Simulation summary

Within LAK on r2SCAN geometries, an O atom (neighbours Zn at 1.86 Å (which has 4 O), In at 2.17 Å (6 O), Ga at 2.21 Å (5 O), In at 2.21 Å (5 O); 2.59 Å from the defect) at an O vacancy (charge +1; the missing O was bonded to 2 In and 2 Zn; nearest metals In at 1.8 Å, In at 2.1 Å, Zn at 2.2 Å, Zn at 2.3 Å and Ga at 3.4 Å) in low-density a-InGaZnO4 model with ρ = 5.24 g·cm⁻³ (remark: a learned potential made the glass; this form is never the stable one in HSE06) is found to have a site-projected s spin magnetisation (PAW sphere) of 0.004 electrons and an on-site p spin magnetisation within the PAW radius of 0.043 electrons.
Within HSE06, nickel adatom on free-standing single-layer 1T-HfS2 is found to have a preferred charge state when the Fermi level lies at the middle of the band gap of 1 e, an upper limit of the stable charge-state range of 2 e and a most negative stable charge state of 0.00 e.
The complex formed by boron substituting for aluminum and an aluminum vacancy defect in w-aluminum nitride (q = 0, S = 3/2, approximately C1 symmetry) was studied in HSE06, where its summed spin population Σρ(Al) equals 0.01 electrons, its summed spin population Σρ(B) equals -0.01 electrons and its summed spin population Σρ(N) equals 3.00 electrons.
Within r2SCAN+rVV10//rev-vdW-DF2, the elementary step CH3CCHC(CH)O* + * → CH3CCHC(C)O* + H* on Mo(321) (remark: not checked against measurements) is found to have a ΔE_r (each adsorbed species calculated separately) of -0.72 eV.
An O atom (bonded to 2 In, 1 Ga and 1 Zn; 3.42 Å from the defect) at an O vacancy (charge 0; the missing O was bonded to 3 In; nearest metals In at 1.6 Å, In at 2.0 Å, In at 2.2 Å, Ga at 3.0 Å and Zn at 3.2 Å) in amorphous In-Ga-Zn oxide (In:Ga:Zn = 4:2:3) was studied in HSE06 on r2SCAN geometries (remark: such values missed their lab check; a learned potential made the glass), where its ¹⁷O QCC (C_Q) equals 2.59 MHz.
N on O's site in amorphous In-Ga-Zn oxide (In:Ga:Zn = 3:1:2) (charge -1, as a nitride ion, with N bonded to Ga at 1.86 Å, Zn at 1.96 Å, In at 2.05 Å, In at 2.12 Å) was studied in r2SCAN (remark: a learned potential made the glass), where its highest harmonic vibrational frequency of the defect atoms (host fixed) equals 713 cm⁻¹ and its Bader charge on that N atom equals -1.55 e.
Silicon diffusing by the vacancy mechanism in titanium trialuminide in I4/mmm, tetragonal (substituting for Al, as a complex with a vacant Al site) was studied in RPBE on r2SCAN geometries (remark: the same calculation in r2SCAN missed its lab check; an upper bound), where its E_a for diffusion at constant c_v equals 0.86 eV.
Within transition-state theory on optB88-vdW//r2SCAN+rVV10, the reaction O-[C3H9Si]* + HfCl4 → O-HfCl3* + [C3H9Si]Cl at a full inhibitor layer of (dimethylamino)trimethylsilane (bound by SiMe3(NMe2) + H* → SiC3H9* + C2H7N; 2.7 per nm²), less one molecule per cell, on model native oxide of Mo: a-MoO3, 4.1 OH nm⁻² (surface cell area 1.46 nm², p = 10 Pa) (remark: not checked against measurements; one patch of a glass that a learned potential made; with estimated vibrations) is found to have a log10 of the net turnover frequency in s⁻¹ at 150 °C, neglecting competing reactions of -8.0, a log10 of the net turnover frequency in s⁻¹ at 250 °C, neglecting competing reactions of -5.1 and a log10 of the net turnover frequency in s⁻¹ at 350 °C, neglecting competing reactions of -4.3.
Within HSE06 at r2SCAN's lattice, N on O's site next to N on O's site in monoclinic HfO2 in P21/c (charge +4, at a 3-fold site of O, C1 symmetry) is found to have a nitrogen–nitrogen bond distance in the defect centre of 1.104 angstrom.
Cl atom adsorbed on bare TiN(100) (0.86/nm² coverage) was studied in r2SCAN+rVV10 (remark: this method missed its lab check), where its binding energy to the surface (negative if bound) equals -4.22 eV and its adsorption energy relative to ½ Cl2 equals -2.91 eV.
the dissociation step Mo(NH)(CO)₄(ad) → Mo(CO)₄(ad) + NH(ad) on β-Mo₂N(001) with mixed Mo/N termination was studied in harmonic transition-state theory on optB88-vdW//rev-vdW-DF2 (remark: the same calculation in rev-vdW-DF2 missed its lab check on barriers; a bond is so stretched that an adsorbate may be little more than its pieces; a ligand is bound by another atom than usual), where its log10 of the reverse rate constant in s⁻¹ at 300 °C, per site at unit coverages equals 7.2.
the RP-type layered perovskite Sr3Ti2O7 ((001) film at +3% biaxial strain, space group Cmc21, the ideal Ruddlesden-Popper cell's axes a ≤ b) was studied in LDA (remark: not checked against measurements; the cell is polar, so this may be a frozen ferroelectric's response), where its P_ionic from formal oxidation states equals 20.1 μC/cm2.